DFT results

C15H14O5 (No. 4) / r2SCAN+rVV10 / distance to the next valence band 0.00 eV
barium zirconium nitride (Ba5Zr2N6) (No. 15) / DFT-r2SCAN / distance to the next valence band 0.00 eV
mercury vanadium chloride (HgV4Cl8) (No. 12) / r2SCAN+U / electron density of states mass 7.3 m_e / effective density of conduction states at 300 K 5e+20 per cm³ / distance to the next conduction band of its spin 0.01 eV / hole mass 1.3 m_e / hole density of states mass 5.0 m_e / effective density of valence states at 300 K 2.8e+20 per cm³
Ca-Ni-Cu compound Ca2Ni15Cu2 (No. 166) / DFT-r2SCAN / net moment 0.45 μB per atom
MoNi12Ga3 (P4/mmm) / DFT-r2SCAN / volume 11.2 Å³ per atom
CuInHfTe2S (No. 63) / r2SCAN shifted to the HSE06 gap / refractive index at long wavelengths 4.06 / electronic permittivity 16.5 / refractive index at 589 nm 4.60 / birefringence at long wavelengths 0.610 / birefringence at 589 nm 1.198 / onset of direct absorption at 1 per μm 0.84 eV
yttrium cobalt telluride (Y5CoTe2) (No. 62) / r2SCAN+rVV10 / largest spin moment within a sphere 1.15 μB / best other order less best altermagnet -34 meV per magnetic atom
platinum indium telluride (Pt2InTe3) (No. 164) / DFT-HSE06 / calculated band gap 0.00 eV
calcium plutonium tantalum nitride (Ca3Pu2TaN6) (No. 12) / DFT-HSE06 / calculated band gap 0.24 eV
NiTeS (No. 31) / DFT-r2SCAN / hole mass (along b) 0.37 m_e / hole mass (along a) 0.77 m_e / hole mass (along c) 0.99 m_e
Nb-Zn-Al compound NbZn3Al3 (No. 166) / DFT-r2SCAN / quadrupole coupling size (Zn) 25.5 MHz / highest NQR line (Zn) 7.24 MHz / field gradient Vzz (Al) -3.77 ×10²¹ V/m² / field gradient's asymmetry (Al) 0.68 / quadrupole coupling size (Al) 13.4 MHz / highest NQR line (Al) 3.73 MHz
YTi2O5 (Pmmn) / DFT-HSE06 / calculated band gap 0.37 eV